Computed values

| Compound | Symmetry | Case | Functional | Remark | Result |
|---|---|---|---|---|---|
| Ca2CdP2 | Cmc21 | holes | HSE06 + spin-orbit coupling | - | S (300 K, doping 1e+18 cm⁻³) 427 μV/K; S (300 K, doping 1e+19 cm⁻³) 238 μV/K; S (300 K, doping 1e+20 cm⁻³) 104 μV/K; S (300 K, doping 1e+21 cm⁻³) 50 μV/K |
| sulfohalite (Na6(SO4)2ClF) | - | valence-band holes | HSE06 + spin-orbit coupling | The holes are so heavy that they may hop rather than move in bands, which the calculation assumes | S (300 K, doping 1e+18 cm⁻³) 912 μV/K; S (300 K, doping 1e+19 cm⁻³) 713 μV/K; S (300 K, doping 1e+20 cm⁻³) 515 μV/K; S (300 K, doping 1e+21 cm⁻³) 318 μV/K |
| trigonal GaGeO3 | No. 162 | valence-band holes | HSE06 + spin-orbit coupling | - | S (300 K, doping 1e+18 cm⁻³) 570 μV/K; S (300 K, doping 1e+19 cm⁻³) 374 μV/K; S (300 K, doping 1e+20 cm⁻³) 192 μV/K; S (300 K, doping 1e+21 cm⁻³) 82 μV/K |
| monoclinic Li5TaO5 | No. 12 | electron transport | r2SCAN + spin-orbit coupling | - | S (300 K, doping 1e+18 cm⁻³) -658 μV/K; S (300 K, doping 1e+19 cm⁻³) -460 μV/K; S (300 K, doping 1e+20 cm⁻³) -266 μV/K; S (300 K, doping 1e+21 cm⁻³) -90 μV/K |
| rhombohedral Cu3ScS3 | No. 148 | valence-band holes | HSE06 + spin-orbit coupling | - | S (300 K, doping 1e+18 cm⁻³) 521 μV/K; S (300 K, doping 1e+19 cm⁻³) 328 μV/K; S (300 K, doping 1e+20 cm⁻³) 174 μV/K; S (300 K, doping 1e+21 cm⁻³) 59 μV/K |
| ZnSO4·H2O | C2/c | electrons | r2SCAN + spin-orbit coupling | - | S (300 K, doping 1e+18 cm⁻³) -404 μV/K; S (300 K, doping 1e+19 cm⁻³) -214 μV/K; S (300 K, doping 1e+20 cm⁻³) -69 μV/K |
| orthorhombic CuInZrSe3 | No. 63 | valence-band holes | r2SCAN + spin-orbit coupling | The undoped crystal's own electrons and holes change the coefficient by 10 μV/K or more up to 10¹⁹ per cm³ at 600 K and up to 10²⁰ at 900 K, and the second set's often at heavier doping and lower temperature too. Those values hang on the gap, and on giving electrons and holes the same relaxation time. r2SCAN usually makes a gap too narrow. HSE06 gives these bands a gap of 0.78 eV | S (300 K, doping 1e+18 cm⁻³) 486 μV/K; S (300 K, doping 1e+19 cm⁻³) 296 μV/K; S (300 K, doping 1e+20 cm⁻³) 137 μV/K; S (300 K, doping 1e+21 cm⁻³) 43 μV/K |
| Ti2GeO6 | Ibam | holes | r2SCAN + spin-orbit coupling | The holes are so heavy that they may hop rather than move in bands, which the calculation assumes | S (300 K, doping 1e+18 cm⁻³) 750 μV/K; S (300 K, doping 1e+19 cm⁻³) 552 μV/K; S (300 K, doping 1e+20 cm⁻³) 355 μV/K; S (300 K, doping 1e+21 cm⁻³) 168 μV/K |
| CuC4ONH7Cl | C2/m | electrons | r2SCAN + spin-orbit coupling | - | S (300 K, doping 1e+18 cm⁻³) -675 μV/K; S (300 K, doping 1e+19 cm⁻³) -477 μV/K; S (300 K, doping 1e+20 cm⁻³) -282 μV/K; S (300 K, doping 1e+21 cm⁻³) -109 μV/K |
| monoclinic ScB3O6 | No. 5 | electron transport | HSE06 + spin-orbit coupling | - | S (300 K, doping 1e+18 cm⁻³) -648 μV/K; S (300 K, doping 1e+19 cm⁻³) -449 μV/K; S (300 K, doping 1e+20 cm⁻³) -254 μV/K; S (300 K, doping 1e+21 cm⁻³) -75 μV/K |
| wurtzite ZnS | P63mc | electrons | r2SCAN + spin-orbit coupling | - | S (300 K, doping 1e+20 cm⁻³) -31 μV/K |
| PrBi | Fm-3m | holes | hybrid DFT (HSE06) | - | S (300 K, doping 1e+18 cm⁻³) -4 μV/K; S (300 K, doping 1e+19 cm⁻³) -3 μV/K; S (300 K, doping 1e+20 cm⁻³) -3 μV/K; S (300 K, doping 1e+21 cm⁻³) 7 μV/K |
| rhombohedral Pb2O3 | No. 148 | electron transport | HSE06 + spin-orbit coupling | - | S (300 K, doping 1e+18 cm⁻³) -537 μV/K; S (300 K, doping 1e+19 cm⁻³) -340 μV/K; S (300 K, doping 1e+20 cm⁻³) -154 μV/K; S (300 K, doping 1e+21 cm⁻³) -37 μV/K |
| BiMg2O2(AsO4) | Cmcm | holes | r2SCAN + spin-orbit coupling | - | S (300 K, doping 1e+18 cm⁻³) 733 μV/K; S (300 K, doping 1e+19 cm⁻³) 535 μV/K; S (300 K, doping 1e+20 cm⁻³) 337 μV/K; S (300 K, doping 1e+21 cm⁻³) 147 μV/K |
| cubic ErAs | No. 225 | valence-band holes | hybrid DFT (HSE06) | - | S (300 K, doping 1e+18 cm⁻³) -6 μV/K; S (300 K, doping 1e+19 cm⁻³) -6 μV/K; S (300 K, doping 1e+20 cm⁻³) -4 μV/K; S (300 K, doping 1e+21 cm⁻³) 14 μV/K |
| trigonal LaSc3(BO3)4 | - | electron transport | r2SCAN + spin-orbit coupling | The electrons are so heavy that they may hop rather than move in bands, which the calculation assumes | S (300 K, doping 1e+18 cm⁻³) -836 μV/K; S (300 K, doping 1e+19 cm⁻³) -638 μV/K; S (300 K, doping 1e+20 cm⁻³) -440 μV/K; S (300 K, doping 1e+21 cm⁻³) -242 μV/K |
| 2H-LiNbS2 | - | valence-band holes | r2SCAN + spin-orbit coupling | The undoped crystal's own electrons and holes change the coefficient by 10 μV/K or more up to 10¹⁸ per cm³ at 900 K, and the second set's often at heavier doping and lower temperature too. Those values hang on the gap, and on giving electrons and holes the same relaxation time. r2SCAN usually makes a gap too narrow. HSE06 gives these bands a gap of 1.13 eV | S (300 K, doping 1e+18 cm⁻³) 417 μV/K; S (300 K, doping 1e+19 cm⁻³) 224 μV/K; S (300 K, doping 1e+20 cm⁻³) 76 μV/K |
| monoclinic Ba2MgB2S6 | No. 12 | electron transport | HSE06 + spin-orbit coupling | - | S (300 K, doping 1e+18 cm⁻³) -528 μV/K; S (300 K, doping 1e+19 cm⁻³) -332 μV/K; S (300 K, doping 1e+20 cm⁻³) -148 μV/K; S (300 K, doping 1e+21 cm⁻³) -31 μV/K |
| Li4Ca(BO3)2 | Pnnm | electrons | HSE06 + spin-orbit coupling | - | S (300 K, doping 1e+18 cm⁻³) -437 μV/K; S (300 K, doping 1e+19 cm⁻³) -244 μV/K; S (300 K, doping 1e+20 cm⁻³) -86 μV/K |
| TaAs2 | C2/m | electrons | r2SCAN + spin-orbit coupling | The undoped crystal's own electrons and holes change the coefficient by 10 μV/K or more up to 10²⁰ per cm³ at 300 K, up to 10²⁰ at 600 K and up to 10²⁰ at 900 K, and the second set's often at heavier doping and lower temperature too. Those values, of which some even have their sign reversed, hang on the overlap, and on giving electrons and holes the same relaxation time. r2SCAN can close a real gap. HSE06 gives these bands no gap | S (300 K, doping 1e+18 cm⁻³) 1 μV/K; S (300 K, doping 1e+19 cm⁻³) -1 μV/K; S (300 K, doping 1e+20 cm⁻³) -21 μV/K; S (300 K, doping 1e+21 cm⁻³) -27 μV/K |
| Ca2MgBiN | P4/mmm | holes | HSE06 + spin-orbit coupling | - | S (300 K, doping 1e+18 cm⁻³) 24 μV/K; S (300 K, doping 1e+19 cm⁻³) 34 μV/K; S (300 K, doping 1e+20 cm⁻³) 38 μV/K; S (300 K, doping 1e+21 cm⁻³) 18 μV/K |
| tetragonal ThAl4C4 | No. 87 | electron transport | r2SCAN + spin-orbit coupling | The undoped crystal's own electrons and holes change the coefficient by 10 μV/K or more up to 10¹⁹ per cm³ at 300 K, up to 10²⁰ at 600 K and up to 10²⁰ at 900 K, and the second set's often at heavier doping and lower temperature too. Those values hang on the gap, and on giving electrons and holes the same relaxation time. r2SCAN usually makes a gap too narrow. HSE06 gives these bands a gap of 0.35 eV | S (300 K, doping 1e+18 cm⁻³) -210 μV/K; S (300 K, doping 1e+19 cm⁻³) -304 μV/K; S (300 K, doping 1e+20 cm⁻³) -152 μV/K; S (300 K, doping 1e+21 cm⁻³) -28 μV/K |
| trigonal ordered Cd0.5Zn0.5Se0.5S0.5 | No. 156 | valence-band holes | HSE06 + spin-orbit coupling | - | S (300 K, doping 1e+18 cm⁻³) 439 μV/K; S (300 K, doping 1e+19 cm⁻³) 248 μV/K; S (300 K, doping 1e+20 cm⁻³) 104 μV/K; S (300 K, doping 1e+21 cm⁻³) 44 μV/K |
| trigonal BiSiTe3 | No. 162 | electron transport | r2SCAN + spin-orbit coupling | The undoped crystal's own electrons and holes change the coefficient by 10 μV/K or more up to 10¹⁸ per cm³ at 600 K and up to 10¹⁹ at 900 K, and the second set's often at heavier doping and lower temperature too. Those values hang on the gap, and on giving electrons and holes the same relaxation time. r2SCAN usually makes a gap too narrow. HSE06 gives these bands a gap of 0.34 eV | S (300 K, doping 1e+18 cm⁻³) -263 μV/K; S (300 K, doping 1e+19 cm⁻³) -110 μV/K; S (300 K, doping 1e+20 cm⁻³) -46 μV/K |